First-principles data

monoclinic Ag2TiO3 (C2/c), (11-1) slab by r²SCAN -> surface formation energy 0.7 J/m2
triclinic ordered TiGe0.25Si1.75 (P-1), (223) slab by r²SCAN -> surface formation energy 1.6 J/m2